Computed values

According to r2SCAN on HSE06 geometries, N on As's site next to Sn on Ga's site in zinc-blende GaAs in F-43m (charge 0, spin 1/2, about C3v symmetry, nucleus: N with 3 Ga at 2.03 Å and 1 Sn at 2.37 Å, part of the defect and with the most spin) (remark: a mean over unlike nuclei or directions; in a test radical the isotropic part was over 25% off the all-electron value) has an isotropic hyperfine parameter A_iso of ¹⁴N of 120 MHz and an axial part b of the ¹⁴N hyperfine interaction (A∥ = a_iso + 2b) of 7.79 MHz.

According to HSE06 on r2SCAN geometries, an In atom (bonded to 5 O at 2.08 to 2.21 Å) in amorphous multicomponent oxide with In, Ga and Zn cations in a mole ratio of 10:1:1 (defect-free, quenched sample 7) (remark: such values missed their lab check, which had only other elements; a learned potential made the glass) has a ¹¹⁵In quadrupole coupling C_Q (eQV_zz/h) of -197 MHz.

According to optB88-vdW on rev-vdW-DF2 geometries, an ordered monolayer of the thiol C8H18S (R-SH → RS* + H*, R = octyl, H* on a surface anion) on clean rutile GeO2(110) slab (3.74 molecules per nm², 2 per cell) (remark: not checked against measurements; sensitive to the slab's thickness) has a reaction energy per molecule relative to the uncoated surface and gas-phase molecules (negative = favorable) of -2.12 eV.

According to hybrid DFT (HSE06), a pair made of an In-on-Zn substitution and a Se vacancy defect in zinc blende ZnSe (in its lowest form at each charge) (remark: not checked against measurements) has a relaxation volume in charge state -1 with the Fermi level at the valence band maximum of -14.1 Å3, a relaxation volume at charge -1, Fermi level at the bottom of the conduction band of -25.7 Å3, a lowest (most negative or least positive) strain derivative of the formation energy among defect orientations, (001) biaxial tension, charge state -1, Fermi level at the valence band maximum of -3 meV/%, a max. slope of formation energy vs. (001) biaxial tensile strain across orientational variants of the defect, q = -1, EF = VBM of 147 meV/%, a rate of change of the formation energy with uniaxial-stress tensile strain along [110], q = -1, Fermi energy at the valence band edge, lowest value over orientations of -9 meV/% and a maximum strain derivative of the defect formation energy over orientations, uniaxial tension along [110], charge state -1, Fermi level at the VBM of 79 meV/%.

According to harmonic transition-state theory on optB88-vdW//rev-vdW-DF2, the dissociation of adsorbed CH3CH(CH3)OH into adsorbed CH3C(CH3)OH and H on CH2CHCH2-precovered Ru(0001) (2.9 CH2CHCH2 per nm²) (1.02 nm² cell) (remark: the same calculation in rev-vdW-DF2 missed its lab check on clean surfaces' barriers; any barrier to entering the layer is left out; may be too fast, as any rise to the separated fragments isn't counted) has a log10 of the reactive sticking probability at 300 °C, assuming no blocking by the layer of -6.0.

According to r2SCAN+rVV10, a substrate-free alpha-Ga2O3 film (R-3c corundum) with (10-10) orientation and 10 layers of cations (indexed on a 5.0 × 5.0 × 13.4 Å cell, with 7 H2O taken up on each face per 67 Å² cell) (remark: not checked against measurements; some molecules are loosely bound and turn easily; sensitive to the arrangement of H) has an average bond length of OH bonded to 3 cations on the surface with the lower vacuum level of 2.08 Å, an average Bader charge of OH bridging 3 cations on the termination with the lower vacuum level of -0.67 e, a mean Bader charge of H2O bound to no cations (at the face with the lower vacuum level) of 0.01 e, a ⟨d(H2O–cation)⟩ for H2O bound to 1 cation (lower-vacuum-level surface) of 1.98 Å and a ⟨q_Bader⟩ for H2O coordinated by 1 cation on the lower-E_vac surface of 0.02 e.

According to hybrid DFT (HSE06), defect complex of N_O and H near the interface of amorphous SiO2 on amorphous InGaZnO4 (6.3 Å into the amorphous InGaZnO4 from interface 2) (remark: one site in one model; includes a wider rearrangement of the stack; an unsure charge correction; not checked against measurements) has a H binding energy at fixed charge state q = +2 (free-atom reference, positive = bound) of 3.77 eV.

At the hybrid DFT (HSE06) level, a vanadium interstitial defect in cassiterite (SnO2) (in the lowest form on its migration path) (remark: not checked against measurements) shows a relaxation volume in charge state +3 with the Fermi level at the valence band maximum of 10.6 Å3 and a relaxation volume at charge +3, Fermi level at the bottom of the conduction band of 37.0 Å3.